DFT results

optB88-vdW//rev-vdW-DF2 gives CH3CH2I* → CH3CHI* + H* on Mo(110) already carrying 1.7 × 10¹⁴ C6H6/cm² (simulation cell of 1.75 nm² in the surface plane) (remark: the same calculation in rev-vdW-DF2 missed its lab check on clean surfaces' barriers; any barrier to entering the layer is left out; only an estimate, as no saddle converged; a reactant or product has no intact minimum; further bonds break past the saddle) an ETS relative to the gas-phase reactant of -1.08 eV.
rev-vdW-DF2 predicts that the reaction IrCp(CO)2* → IrCp(CO)* + CO* on Ir(111) precovered with 5.6 CO per nm² (1.61 nm² cell) (remark: this method missed its lab check on clean surfaces' barriers) has an ETS relative to the gas-phase reactant of -2.28 eV.
optB88-vdW//rev-vdW-DF2 gives the reaction N2H4* → 2 NH2* on Ru(10-15) precovered with 2.4 Me-amd per nm² (1.69 nm² cell, Me-amd: N,N'-dimethylacetamidinate) (remark: the same calculation in rev-vdW-DF2 missed its lab check on clean surfaces' barriers; any barrier to entering the layer is left out) an ETS relative to the gas-phase reactant of -1.15 eV.
RPBE//rev-vdW-DF2 gives the reaction Rh(MeCp)(chd)* → Rh(MeCp)* + chd* on Rh(111) precovered with 7.6 O per nm² (1.57 nm² cell, chd: 1,3-cyclohexadiene) (remark: the layer has a lower arrangement that the search missed; the search may have missed a lower arrangement of the layer; any barrier to entering the layer is left out; DFT didn't follow the whole path) an ETS relative to the gas-phase reactant of 1.44 eV.